Formula; Space group; Case; Method; Result
LaRh2As2; P4/nmm; (100) surface, 4.3 Å film; PBE; "mean nearest-neighbour (NN) spacing 2.554 Å; z_max − z_min of the slab's atomic positions 2.561 Å; minimum interatomic distance 2.458 Å"
CsGeI3; R3m; -; WC; hole eff. mass (directional harmonic avg.) 0.076 m_0
LiInSnO4; Pmc21, No. 26; neutral V_Li, supercell size: 28 atoms; PBE; "net spin magnetisation per cell 1 μB; largest local spin magnetic moment μ_spin 0.466 μB"
Hf2ZrCN2; I4/mmm, No. 139; (001) face, film thickness 13.9 Å; PBE; surface energy per unit area 1.25 J/m2